DFT results

compound, space group, case, functional, remark, result
ordered Hf₀.₅Zr₀.₅O₂, "Pc, #7", "Si–vacancy defect pair (Si_Hf–V_O), polar orthorhombic phase, Hf and Zr in alternate (001) planes, charge +1, spin 1/2, on the O site with 2 Hf and 2 Zr at a mean 2.19 Å, about C1 symmetry, nucleus: O with 2 Zr at 2.05 to 2.10 Å and 1 Hf at 2.14 Å, 5.09 Å from the atom with the most spin", HSE, this charge is never the stable one, isotropic hyperfine interaction with the oxygen-17 nucleus -8.72 MHz; ¹⁷O anisotropic hfi parameter (A∥ − a)/2 -1.98 MHz; ¹⁷O quadrupolar coupling constant CQ 1.79 MHz; EFG asymmetry parameter η 0.31; atomic spin population (Voronoi partitioning) 0.013 electrons; PAW-sphere s spin population of the atom 0.001 electrons
an O vacancy with added 2 H near the interface of amorphous HfO2 on amorphous SiO2, -, 0.8 Å into the amorphous SiO2 from interface 1, HSE, one site in one model, total spin magnetization in charge state +2 0.00 μB
TaN, P-62m, Os on N's site, RPBE on r2SCAN geometries, not checked against measurements; may not be converged with the cell's size, solution energy of Os relative to bulk Os and N₂ 7.80 eV
phosphorus (P), "Cmce, #64", "(010) facet, black-phosphorus-type structure, axes a < c < b, 16.0 Å slab, relaxed in the 1×1 cell, cut between atomic planes 3.22 Å apart, for the P atom 2.11 Å below the outermost atom", r2SCAN+rVV10, -, vertical shift from the bulk lattice site (positive towards the vacuum) 0.00 Å; in-plane displacement from the bulk position 0.00 Å; net Bader charge 0.00 e; closest P–P separation 2.212 Å
non-crystalline InGaZnO₄ formed by cooling at 3 kelvin per picosecond, -, "H atom (neighbours Zn at 1.66 Å (which has 3 O), In at 2.12 Å (4 O); nearest O at 2.50 and 2.57 Å) at an O vacancy holding one H (charge -1; as H on metal; the missing O was bonded to 2 In and 2 Zn; nearest metals In at 1.7 Å, Zn at 1.9 Å, In at 2.1 Å, Zn at 2.4 Å and Ga at 3.4 Å)", LAK on r2SCAN geometries, "such values missed their lab check, which had only other elements; a learned potential made the glass; it may ionize in a larger cell; metals trap two of the electrons, and in HSE06 such forms are almost never as stable as charge +1", nuclear quadrupole coupling constant C_Q of ²H 0.058 MHz; EFG asymmetry parameter η 0.12
Si₃Ge (P-4m2) with a substitutional Tl concentration of 7.5×10²⁰/cm³ (2.08% of Si lattice sites), -, "ordered (non-random) alloy, ordered array of neutral dopants, site adjacent to 2 Si and 2 Ge atoms, undoped-host r2SCAN cell, site point group C2v, SOC off", HSE06 on r2SCAN geometries, "not checked against measurements; another form is close in energy, and other methods may prefer it", doping-induced shift of the lowest VBM-derived level -0.712 eV; spectral weight in the lowest-energy level arising from valence band edge splitting 8 %; dopant-induced energy shift of the second-lowest-lying state split from the valence-band edge 0.187 eV; weight of the second-lowest split VBM level in the spectral function 44 %; doping-induced energy shift of the 3rd-lowest sublevel of the split valence band edge 0.289 eV; SW of the third-lowest valence-band-edge sublevel 40 %
amorphous Ta3N5, -, "reaction Ta-N + H2S → Ta-SH + H-N of one molecule with one Ta-N bond, at one 2.06 Å bond picked for a low transition state, with the attacked Ta bonded to 6 N, and the leaving N to 3 Ta at angles of 100° and 144° to the bond, in the product", r2SCAN+rVV10, a learned potential made the glass; other bonds change too; the molecule falls apart with no barrier; the search may have missed a lower form, Ta(attacked)–N(leaving) distance 3.20 Å; internuclear distance r between the attacked tantalum and the sulfur of the attacking molecule 2.66 Å; distance between the attacking molecule's sulfur and the transferring hydrogen 2.35 Å; r(leaving N···transferred H) 1.03 Å
isolated slab with 6 metal-atom layers built from bulk non-polar Pbcn ZrO₂ in the (100) orientation, -, "1 O replaced with 1 NH per face per 29 Å² surface unit cell, indices based on a 5.0 × 5.6 × 5.2 Å unit cell", HSE06 on r2SCAN+rVV10 geometries, this method missed its lab check; the Pbcn crystal isn't quite a minimum; it may have no barrier to the lower form; sensitive to the arrangement of H; only metastable; the k-mesh can miss a band edge, ionization energy from the bulk VBM averaged over both surfaces 7.47 eV
amorphous In-Ga oxide (In:Ga = 1:2), -, "O atom (bonded to 2 In and 1 Ga; 3.77 Å from the defect) at interstitial H (charge -1; as a hydroxyl; nearest metals In at 2.5 Å, In at 2.5 Å, In at 2.5 Å, Ga at 2.9 Å and Ga at 3.1 Å)", r²SCAN, "not checked against measurements; a learned potential made the glass; metals trap two of the electrons, and in HSE06 such forms are almost never as stable as charge +1; includes a lasting rearrangement of the glass; without the cell's charged background, about 0.2 eV higher per unit of positive charge; with the core hole its sign may differ", "O 1s binding energy shift in the initial-state approximation, relative to the O mean in the pristine film -0.44 eV; O 1s binding energy shift in the initial-state approximation, relative to the same atom without the defect -0.11 eV"
single interstitial Y atom in a-Si₃N₄, -, "net charge +3, Fermi energy at midgap, cell average over ground-state sites", PBEsol on r2SCAN geometries, not checked against measurements; a learned potential made the glass; the guest binds to a flaw of the glass in some cells; the glass settled further in some cells, solution energy with bulk yttrium as the reference state -0.43 eV
Bi at the Cu Σ11 (332) symmetric tilt GB with [11̄0] tilt axis (fcc), -, "solute on the roomiest Cu site, 1.20 nm² of boundary per solute atom", r²SCAN, this method missed its lab check, "dopant or impurity segregation energy, bulk Cu substitutional site as zero (negative if trapped) -1.13 eV"
hydroxylated monoclinic HfO₂(1̄11) slab carrying 2.3 bridging and 2.3 terminal OH groups per square nanometer, -, "band of the rock of CH2 bonded to C and Si (mixed with the rock of CH3 bonded to C; rock of CH2 bonded to two C; the higher in wavenumber of 2 such; one mode per cell) at the reacting site after the step O-H* + Si(nPr)Cl3 → O-Si(nPr)Cl2* + HCl, computational cell 1.3 nm² in area", GGA-PBEsol, "not checked against measurements; the product may have lower forms; rough, from few k-points", IR intensity per cell summed over both in-plane directions 11 km/mol
bond cleavage in HCHO* yielding HCO* and H* on the (111) facet of Rh after preadsorption of 1.9 C5H4Et per nm², -, slab area 1.57 × 10⁻¹⁴ cm² per cell, harmonic transition-state theory on optB88-vdW//rev-vdW-DF2, the same calculation in rev-vdW-DF2 missed its lab check on clean surfaces' barriers, "lg(k_fwd/s⁻¹) at 200 °C 11.8; lg(k_fwd/s⁻¹) at 300 °C 12.0; lg(k_fwd/s⁻¹) at 400 °C 12.2; log10 of the reverse rate constant in s⁻¹ at 300 °C, per site at unit coverages 6.4"
scission of Al(C₂H₅)(CH₃O)* into Al(C₂H₅)* and CH₃O* on Al-terminated ZrAl₃ (110) in the D0₂₃ (ZrAl3-type) structure, -, -, harmonic transition-state theory on r2SCAN+rVV10//rev-vdW-DF2, the same calculation in rev-vdW-DF2 missed its lab check on barriers, "lg(k_fwd/s⁻¹) at 200 °C 5.5; lg(k_fwd/s⁻¹) at 300 °C 6.6; lg(k_fwd/s⁻¹) at 400 °C 7.4; log10 of the reverse rate constant in s⁻¹ at 300 °C, per site at unit coverages 7.2"
tetragonal (P42/nmc) ZrO2 with Pr on 12.5% of the cation sites and compensating vacancies on 3.12% of the O sites, -, "stress-free, one quasi-random Zr28Pr4O62 cell", r2SCAN+rVV10, this method missed its lab check, "εr^S (static, mean) 35.7; ε_min^S (static, smallest principal value) 25.2; intermediate principal low-frequency dielectric constant at constant strain, ionic plus electronic 35.7; maximum principal value of the clamped static dielectric tensor (constant strain) 46.4"
CO* on Si-terminated NbSi₂(101̄2) precovered with 13.7 Si*/nm², -, slab area 1.53 × 10⁻¹⁴ cm² per cell, RPBE//rev-vdW-DF2, the same calculation in rev-vdW-DF2 missed its lab check on clean surfaces; the surface itself rearranges; the layer has a lower arrangement that the search missed, adsorption energy ΔE_ads (exothermic negative) -0.37 eV; change in adsorption energy relative to the clean surface (positive = weaker binding) 0.65 eV